{"compound": "Sr2Fe2OS2Cl2", "space_group": "I4/mmm", "method": "MACE-MPA-0 (machine-learned potential)", "volume [Å³/atom]": 20.8}
{"compound": "Ti3Mo2Ge3C8", "space_group": "P3m1", "method": "DFT-r2SCAN", "density of states N(E) averaged over approximately E_F ± 0.4 eV [states/eV per atom]": 0.316}
{"compound": "Zr2C", "space_group": "#162", "method": "PET-OMAD-S (machine-learned potential)", "volume [Å³/atom]": 16.4}
{"compound": "tetragonal YC2", "space_group": "I4/mmm", "system": "+1% uniaxial strain along [110]", "method": "DFT-r2SCAN", "softest optical mode frequency at q = 0 (negative if unstable) [cm⁻¹]": 309.7}
{"compound": "SrCaHf2O6", "space_group": "Imm2", "method": "HSE03+SOC", "remark": "doubtful", "directional harmonic mean hole mass ⟨1/m_h*⟩⁻¹ [m₀]": 0.807}
{"compound": "Ag3TaS3Se", "space_group": "R3m", "method": "DFT-PBEsol", "calculated bandgap [eV]": 1.57}
{"compound": "HfTi3Zr4N2", "space_group": "Fmmm", "method": "HSE12", "volume [Å³/atom]": 16.8}
{"compound": "ordered In0.25Al0.25Ga0.5Te0.25Se0.75", "space_group": "#8", "system": "ε_biax = +1.6% in the (100) plane", "method": "r2SCAN+D3(BJ)", "calculated lowest direct band-gap energy E_dir [eV]": 0.865}
{"compound": "ScCuSnS3", "space_group": "#11", "method": "DFT-PBEsol", "softest optical mode frequency at q = 0 (negative if unstable) [cm⁻¹]": 34.11}
{"compound": "TiSiC2", "space_group": "#156", "method": "PET-OMat-S (machine-learned potential)", "volume [Å³/atom]": 11.9}
{"compound": "ordered Hf0.5Zr0.5Cl2", "space_group": "#6", "method": "BEEF-vdW", "mixing energy relative to ZrCl2 and HfCl2 in the R3m structure [meV atom⁻¹]": -0.325}
{"compound": "Cs5AuO2S", "space_group": "#123", "method": "DFT-PBEsol", "elastic constant C33 [GPa]": 56.20, "elastic constant C44 [GPa]": 4.67, "ν (Hill average)": 0.342, "polycrystalline P-wave velocity [km s⁻¹]": 2.639, "speed of sound (shear waves, polycrystal) [km s⁻¹]": 1.295, "θ_D from elastic constants [K]": 131.7}
{"compound": "SbScO3", "space_group": "#160", "method": "DFT-PBEsol", "directional harmonic mean hole mass ⟨1/m_h*⟩⁻¹ [m₀]": 1.668, "arithmetic mean of the Voigt and Reuss shear moduli [GPa]": 34.28, "Young's modulus E in the Hill approximation [GPa]": 90.79, "maximum zone-centre phonon frequency ω_max of the modelled cell [cm⁻¹]": 718.5, "ν (Hill average)": 0.324, "polycrystalline P-wave velocity [km s⁻¹]": 5.178}
{"compound": "SnS3", "space_group": "#123", "method": "DFT (LDA)", "remark": "doubtful", "density of states N(E) averaged over approximately E_F ± 0.2 eV [states/eV per atom]": 0.574, "average Fermi velocity [10⁵ m/s]": 8.128}
{"compound": "ordered TiS2Br1.5Cl0.5", "space_group": "#1", "method": "HSE06+D3(BJ)", "maximum zone-centre phonon frequency ω_max of the modelled cell [cm⁻¹]": 616.4}
{"compound": "InGaScP3", "space_group": "#186", "method": "DFT-r2SCAN", "volume [Å³/atom]": 24.1}